r2SCAN meta-GGA gives the (101) surface of Fe5O7 [C2/m] (ending in O over O, O and Fe) a surface energy of 1.0 J/m².
r2SCAN with HSE06 band edges gives a N(O) center in Ba3O7Zr2 [I4/mmm] (8g site at (0, 0.5, 0.1)) an emission width at 300 K (electron capture at charge 0) of 0.64 eV.
r2SCAN meta-GGA gives Ag2B2SSe3(210) [C2] (outermost layer S, subsurface Ag, from the bulk band edges) an electron affinity of 3.5 eV.
r2SCAN+rVV10 with HSE06 band edges gives a V(Mg) center in ordered Mg0.2Cd0.8Se [I-4] (remark: further charges may be stable) a unpaired electrons (charge +2) of 0.00, a unpaired electrons (charge -1) of 1 and a unpaired electrons (charge -2) of 0.00.
r2SCAN with HSE06 band edges gives a V(Si) center in BaN2O2Si2 [Pbcn] a unpaired electrons (charge +4) of 0.00, a unpaired electrons (charge +2) of 0.00, a unpaired electrons (charge +1) of 1, a unpaired electrons (charge 0) of 0.00, a unpaired electrons (charge -1) of 1 and a unpaired electrons (charge -4) of 0.00.
r2SCAN meta-GGA predicts that CuSn2Sr(110) [Cmcm] (outermost layer Sr, subsurface Sn) has a work function of 3.1 eV.
r2SCAN with HSE06 band edges predicts that S on O's site in corundum-type In2O3 [R-3c] (in the growth that favours it most) (remark: further charges may be stable) has a formation energy with Fermi level in mid gap of 1.69 eV.
r2SCAN+rVV10 gives Se4TaTi [C2/m] a layer strain when freed of 0.0 %, a layer spacing in the crystal of 6.19 Å and a shortest contact between layers of 3.63 Å.